B2NP [I-42d] / SOGGA11 / isotropic aggregate V<sub>S</sub> 8.287 km s⁻¹ / Debye temperature Θ<sub>D</sub> from the average sound velocity 1334 K
Cs<sub>2</sub>TeBr<sub>4</sub>I<sub>2</sub> [I4/mmm] / HISS / isotropic aggregate V<sub>S</sub> 1.062 km s⁻¹ / Debye temperature Θ<sub>D</sub> from the average sound velocity 102.0 K
In4NP2As [Pmm2] / GGA-PBEsol / isotropic aggregate V<sub>S</sub> 2.417 km s⁻¹ / Debye temperature Θ<sub>D</sub> from the average sound velocity 282.6 K
Ca<sub>2</sub>Co<sub>3</sub>Pt [R-3m] / GGA-PBEsol / isotropic aggregate V<sub>S</sub> 2.441 km s⁻¹ / Debye temperature Θ<sub>D</sub> from the average sound velocity 324.7 K
Al<sub>7</sub>As<sub>2</sub>Sb<sub>5</sub> [R3m] / GGA-PBEsol / isotropic aggregate V<sub>S</sub> 2.744 km s⁻¹ / Debye temperature Θ<sub>D</sub> from the average sound velocity 301.9 K
Cs2IrClBr5 [I4mm] / GGA-PBEsol / isotropic aggregate V<sub>S</sub> 1.069 km s⁻¹ / Debye temperature Θ<sub>D</sub> from the average sound velocity 111.8 K
ScGe<sub>2</sub>NbO<sub>6</sub> [Amm2] / GGA-PBEsol / isotropic aggregate V<sub>S</sub> 2.616 km s⁻¹ / Debye temperature Θ<sub>D</sub> from the average sound velocity 369.1 K
Ni<sub>4</sub>Ag [R-3m] / GGA-PBEsol / isotropic aggregate V<sub>S</sub> 2.815 km s⁻¹ / Debye temperature Θ<sub>D</sub> from the average sound velocity 413.2 K
Hf<sub>4</sub>Ir<sub>4</sub>Bi<sub>3</sub>Sb [P-43m] / MACE-MPA-0 (machine-learned potential) / isotropic aggregate V<sub>S</sub> 2.112 km s⁻¹ / Debye temperature Θ<sub>D</sub> from the average sound velocity 250.7 K
Na<sub>3</sub>BiSb<sub>2</sub>Te<sub>6</sub> [C2/m] / PET-MAD-S 1.6 (machine-learned potential) / isotropic aggregate V<sub>S</sub> 1.773 km s⁻¹ / Debye temperature Θ<sub>D</sub> from the average sound velocity 184.2 K
LaCo<sub>2</sub>Ga<sub>2</sub>B [P4/mmm] / GGA-PBEsol / isotropic aggregate V<sub>S</sub> 3.228 km s⁻¹ / Debye temperature Θ<sub>D</sub> from the average sound velocity 435.5 K
ZnInAlSeS<sub>3</sub> [P1] / PET-OMAD-S (machine-learned potential) / isotropic aggregate V<sub>S</sub> 2.409 km s⁻¹ / Debye temperature Θ<sub>D</sub> from the average sound velocity 280.9 K